Computed values

| crystal | space group | theory | linear specific heat coefficient [mJ/(mol K²)] |
|---|---|---|---|
| Al3 Sr1 Zn1 | I4mm | PBEsol with the coupling to phonons | 3.90 |
| L10 PtHg | - | PBEsol with the coupling to phonons | 1.49 |